We ran PBEsol on a neutral P vacancy (6-fold site) in La2Ni4P3 in I-4m2 (36-atom cell, from the pure elements) and found that its defect formation enthalpy ΔHf is 3.66 eV.
We ran HSE06 on Hg on the Cd site (site 4 of 7) in Cd7S6Se in P1 (1 of 14 replaced) and found that its calculated largest Eg near the Fermi energy is 1.827 eV and its calculated energy of the lowest unoccupied state relative to the highest occupied state is 1.827 eV.
We ran r2SCAN on ZnRh3La2P4 in P-4m2 and found that its electronic density of states near the Fermi level (within about 0.4 eV) is 0.358 states/eV per atom.
We ran SevenNet-0 (machine-learned potential) on Cd3ZnGe4N8 in P1 and found that its V/N is 13.1 Å³ per atom.